Calculated properties

r²SCAN predicts that amorphous W67Si33 (remark: a learned potential made the glass) has a harmonic specific heat at 500 K of 0.181 J/g·K and a harmonic specific heat at 600 K of 0.183 J/g·K.

r2SCAN+rVV10 predicts that B–C–N glass (55 at.% B, 33 at.% C and 12 at.% N, ρ = 3.109 g/cm³) (remark: a learned potential made the glass; the glass is under strong stress) has a harmonic specific heat at 500 K of 1.41 J/g·K and a harmonic specific heat at 600 K of 1.58 J/g·K.

r2SCAN+rVV10 gives titanium aluminum tantalum oxide glass (Al/(Ti+Al+Ta) = 0.29, Ta/(Ti+Al+Ta) = 0.12) (remark: a learned potential made the glass) a harmonic specific heat at 100 K of 0.200 J/g·K, a harmonic specific heat at 150 K of 0.329 J/g·K, a harmonic specific heat at 200 K of 0.435 J/g·K, a harmonic specific heat at 250 K of 0.518 J/g·K, a harmonic specific heat at room temperature of 0.581 J/g·K and a harmonic specific heat at 400 K of 0.664 J/g·K.

r²SCAN predicts that amorphous Fe58Co28Zr14 (remark: a learned potential made the glass; some cells are partly ordered) has a harmonic specific heat at 100 K of 0.231 J/g·K, a harmonic specific heat at 150 K of 0.306 J/g·K, a harmonic specific heat at 200 K of 0.344 J/g·K, a harmonic specific heat at 250 K of 0.364 J/g·K, a harmonic specific heat at room temperature of 0.375 J/g·K and a harmonic specific heat at 400 K of 0.388 J/g·K.